Computed values

formula; symmetry; case; functional; remark; result; measured
tetragonal CuNa4KO2Se; #123; -1.5% [001] uniaxial strain; r2SCAN; -; "minimum optical phonon frequency ω_min at the Γ point (imaginary modes negative) 70.47 cm⁻¹; one-third of the trace of the high-frequency dielectric tensor 3.334; isotropically averaged refractive index n(λ → ∞) 1.826"; -
vacancy-ordered double perovskite rubidium hexachlorostannate; -; -; r2SCAN; -; "minimum optical phonon frequency ω_min at the Γ point (imaginary modes negative) 28.61 cm⁻¹; one-third of the trace of the high-frequency dielectric tensor 2.737; isotropically averaged refractive index n(λ → ∞) 1.655; Δn (n_e − n_o) 0.000"; refractive index = 1.658 (at 589 nm)
cubic CuV3; #223; -; LDA; doubtful; minimum optical phonon frequency ω_min at the Γ point (imaginary modes negative) 148.6 cm⁻¹; -
InGa6As7; R3m; -; PBEsol; -; "minimum optical phonon frequency ω_min at the Γ point (imaginary modes negative) 31.09 cm⁻¹; average lattice thermal conductivity at 300 K 17.85 W/(m·K); phonon thermal conductivity κ_ph in the plane normal to c at 300 K 19.76 W/(m·K); phonon thermal conductivity along the c-axis at 300 K 14.04 W/(m·K); isotopically pure lattice thermal conductivity κ_pure at 300 K, averaged over x, y and z 18.07 W/(m·K)"; -
rhombohedral OsFrF6; #148; -; PBEsol; -; minimum optical phonon frequency ω_min at the Γ point (imaginary modes negative) 37.33 cm⁻¹; -
rhombohedral barium hexafluorosilicate; #166; +3% [0001] uniaxial strain; PET-MAD-S 1.6 (machine-learned potential); -; minimum optical phonon frequency ω_min at the Γ point (imaginary modes negative) -45.58 cm⁻¹; -
cubic AuFe4Zr; #216; ε_biax = -1.5% in the (001) plane, all other strains zero; PBEsol; -; minimum optical phonon frequency ω_min at the Γ point (imaginary modes negative) 130.8 cm⁻¹; -
Hg4S3Se; Pmn21; -; r2SCAN; -; minimum optical phonon frequency ω_min at the Γ point (imaginary modes negative) 17.55 cm⁻¹; -
tetragonal GaRhLa2; #123; -; PBEsol; -; minimum optical phonon frequency ω_min at the Γ point (imaginary modes negative) 54.42 cm⁻¹; -
δ-SnAu; #194; +0.5% [0001] uniaxial strain; HSE12; -; minimum optical phonon frequency ω_min at the Γ point (imaginary modes negative) 53.12 cm⁻¹; -
tetragonal yttrium disilicide; -; ε = +3% along [100], all other strain components zero; r2SCAN; -; minimum optical phonon frequency ω_min at the Γ point (imaginary modes negative) 97.46 cm⁻¹; -
monoclinic Ga2Cs2As2O; #12; -; PBE0; -; minimum optical phonon frequency ω_min at the Γ point (imaginary modes negative) 47.00 cm⁻¹; -
rhombohedral Zr3S2Se4; #146; -; GFN1-xTB (tight binding); doubtful: it relaxed to a cell whose proportions differ from the given one's by over 8%; minimum optical phonon frequency ω_min at the Γ point (imaginary modes negative) 48.58 cm⁻¹; -
tetragonal PtMoO4; #109; -; MACE-MPA-0 (machine-learned potential); -; minimum optical phonon frequency ω_min at the Γ point (imaginary modes negative) 95.02 cm⁻¹; -
tetragonal Al2ZnZr; #123; lattice fixed to that of ZrAuAl2; PET-OMAD-S (machine-learned potential); -; minimum optical phonon frequency ω_min at the Γ point (imaginary modes negative) 140.0 cm⁻¹; -
rhombohedral Sn3Si5; #160; -; r2SCAN; -; minimum optical phonon frequency ω_min at the Γ point (imaginary modes negative) 50.56 cm⁻¹; -
monoclinic Ni2Pt2Cr; #12; lattice fixed to that of WPt2Ni2; r2SCAN; -; minimum optical phonon frequency ω_min at the Γ point (imaginary modes negative) 113.2 cm⁻¹; -
tetragonal CuEuGe3; #107; -; PBEsol; -; minimum optical phonon frequency ω_min at the Γ point (imaginary modes negative) 79.68 cm⁻¹; -
orthorhombic HgCd3S4; #65; -; PBEsol; -; minimum optical phonon frequency ω_min at the Γ point (imaginary modes negative) -117.0 cm⁻¹; -
hexagonal AuBaSi; #194; -; PBEsol; -; "minimum optical phonon frequency ω_min at the Γ point (imaginary modes negative) 49.60 cm⁻¹; e-ph resistivity at 300 K (I ∥ ab) 25.39 micro-ohm cm; e-ph resistivity at 300 K (I ∥ c) 179.4 micro-ohm cm; λ 0.558; electronic mean free path at T = 300 K 4.167 nm"; -
rhombohedral NbAg3Se3Te; #160; -; PET-OMAD-S (machine-learned potential); -; minimum optical phonon frequency ω_min at the Γ point (imaginary modes negative) 42.21 cm⁻¹; -
cubic GaSc3O; #221; -; LDA; -; minimum optical phonon frequency ω_min at the Γ point (imaginary modes negative) 152.5 cm⁻¹; -
4H-silver; #194; -2% isotropic strain within the (0001) plane; HSE06; -; minimum optical phonon frequency ω_min at the Γ point (imaginary modes negative) 41.70 cm⁻¹; -
monoclinic InK2Br5; #5; -; r2SCAN; -; minimum optical phonon frequency ω_min at the Γ point (imaginary modes negative) 29.17 cm⁻¹; -